Compound, System, Functional, Remark, "log₁₀ of the equilibrium fractional surface coverage of the undissociated molecule at 400 °C, reactions excluded"
amorphous SiO2 film surface with an areal OH density of 4.1/nm², "MoCl5 adsorbed on a full inhibitor layer of (tert-butyl)(dimethylamino)dimethylsilane (bound by SiMe2(tBu)(NMe2) + H* → SiC6H15* + C2H7N; 2.1 per nm²), 1.45 nm² cell, gas at 10 Pa", transition-state theory on r2SCAN+rVV10, not checked against measurements; one patch of a glass that a learned potential made; the slab has a lower form; with estimated vibrations, -8.2